Computed values

Cl diffusion along the coherent interface of Rh(111) with Ru(0001) (1:1 surface cells in registry, relative rotation 0°, ruthenium strained by -0.6% and -0.6%) was studied in RPBE (remark: the same calculation in r2SCAN missed its lab check; an idealized interface), where its energy of the substitutional Cl above the most stable state of Cl there equals 0.00 eV, its energy of the pair of substitutional Cl and a vacancy on Rh sites above the most stable state of Cl there equals 0.44 eV and its energy of the Cl interstitial or interstitialcy above the most stable state of Cl there equals 2.34 eV.
diffusion of Cl along the fcc Ir Σ5 (210)[001] symmetric tilt GB was studied in r2SCAN (remark: this method missed its lab check), where its energy of the substitutional Cl above the most stable state of Cl there equals 0.25 eV, its energy of the pair of substitutional Cl and a vacancy on Ir sites above the most stable state of Cl there equals 0.00 eV and its energy of the Cl interstitial or interstitialcy above the most stable state of Cl there equals 1.31 eV.